First-principles data

With r2SCAN+U, we obtain for BiMnTeO6 (space group P21/c) a magnetic moment of 0.00 μB/atom.